Relaxed structures from a DFT study of MgZnO2 (Pmc21) with Si on 3.12% of the Zn sites (6.6×10²⁰ cm⁻³); ordered alloy, periodic array of neutral dopants, at the undoped r2SCAN lattice

They can include metastable forms, forms that only their symmetry keeps from distorting, and reference structures, such as a clean host or a free molecule. Many lattices were held, and may come from another functional.

A doped cell (32 Mg, 64 O, 1 Si and 31 Zn atoms), relaxed in r2SCAN on the undoped crystal's lattice:
128
Lattice="6.5291 0 10.3053 6.5291 0 -10.3053 6.5291 11.228 0" pbc="T T T"
Si 8.161 1.846 -7.738
Mg 9.81 4.642 -7.721
Zn 11.419 7.484 -7.715
Mg 13.071 10.249 -7.725
O 8.161 3.438 -7.261
O 6.807 1.048 -7.192
O 9.775 6.497 -7.122
O 11.433 9.39 -7.138
Mg 6.538 0.969 -5.116
Mg 9.784 0.969 -5.116
Zn 11.45 3.748 -5.134
Mg 9.791 6.58 -5.149
Mg 13.06 6.575 -5.146
Zn 14.69 9.346 -5.135
Zn 11.409 9.357 -5.141
Zn 8.161 3.735 -5.023
O 4.897 1.852 -4.591
O 8.161 1.859 -4.554
O 6.534 4.692 -4.572
O 9.789 4.692 -4.572
O 8.161 7.475 -4.56
O 11.425 7.475 -4.565
O 13.055 10.329 -4.582
O 9.789 10.316 -4.535
Zn 4.882 1.864 -2.583
Zn 11.441 1.864 -2.583
Mg 6.522 4.667 -2.577
Mg 9.801 4.667 -2.577
Mg 13.063 4.659 -2.578
Zn 8.161 7.485 -2.569
Zn 11.429 7.483 -2.569
Zn 14.69 7.474 -2.559
Mg 9.788 10.272 -2.568
Mg 13.053 10.266 -2.594
Mg 16.327 10.266 -2.594
Zn 8.161 1.86 -2.535
O 6.516 0.911 -1.987
O 9.807 0.911 -1.987
O 4.893 3.749 -2.004
O 11.43 3.749 -2.004
O 8.161 3.758 -2.011
O 6.527 6.53 -1.971
O 9.796 6.53 -1.971
O 13.057 6.52 -1.958
O 8.161 9.368 -1.974
O 11.423 9.37 -1.99
O 14.69 9.37 -2.011
O 3.243 0.923 -1.942
Mg 3.282 0.939 0.006
Mg 6.529 0.944 -0.016
Mg 9.794 0.944 -0.016
Mg 13.041 0.939 0.006
Zn 8.161 3.749 -0.008
Zn 4.909 3.753 -0.02
Zn 11.414 3.753 -0.02
Zn 14.69 3.823 -0.015
Mg 6.53 6.574 0
Mg 9.793 6.574 0
Mg 13.052 6.572 0.011
Mg 16.329 6.572 0.011
Zn 8.161 9.349 0.007
Zn 11.427 9.356 0
Zn 14.69 9.355 -0.018
Zn 17.954 9.356 0
O 4.886 1.858 0.59
O 8.161 1.856 0.569
O 11.437 1.858 0.59
O 3.261 4.682 0.627
O 6.527 4.698 0.602
O 9.796 4.698 0.602
O 13.062 4.682 0.627
O 4.899 7.477 0.6
O 8.161 7.475 0.595
O 11.424 7.477 0.6
O 14.69 7.471 0.581
O 6.534 10.325 0.627
O 9.789 10.325 0.627
O 13.059 10.309 0.596
O 16.322 10.309 0.596
O 1.632 1.814 0.899
Zn 4.981 1.923 2.543
Zn 11.342 1.923 2.543
Zn 8.161 1.865 2.559
Mg 13.042 4.642 2.585
Mg 6.535 4.675 2.573
Mg 9.787 4.675 2.573
Zn 8.161 7.478 2.584
Zn 11.433 7.484 2.59
Zn 14.69 7.487 2.568
Mg 9.78 10.249 2.58
Mg 13.063 10.258 2.561
Mg 16.318 10.258 2.561
O 2.986 1.048 3.113
O 8.161 3.747 3.148
O 6.51 0.903 3.173
O 9.812 0.903 3.173
O 4.897 3.751 3.173
O 11.426 3.751 3.173
O 6.525 6.536 3.189
O 9.798 6.536 3.189
O 13.077 6.497 3.184
O 8.161 9.372 3.175
O 11.419 9.39 3.167
O 14.69 9.363 3.166
Mg 6.534 0.944 5.146
Mg 9.789 0.944 5.146
Zn 8.161 3.747 5.136
Zn 11.402 3.748 5.172
Mg 9.792 6.575 5.159
Mg 13.06 6.58 5.156
Zn 11.443 9.357 5.164
Zn 14.69 9.358 5.161
O 4.897 1.852 5.714
O 8.161 1.86 5.721
O 11.427 7.475 5.741
O 9.797 10.329 5.724
O 6.539 4.701 5.762
O 9.784 4.701 5.762
O 8.161 7.475 5.751
O 13.063 10.316 5.77
Zn 8.161 1.863 7.693
Mg 9.789 4.659 7.728
Zn 11.423 7.483 7.736
Mg 13.064 10.272 7.737
O 8.161 3.731 8.346
O 9.795 6.52 8.347
O 11.428 9.37 8.315
O 6.55 0.923 8.363
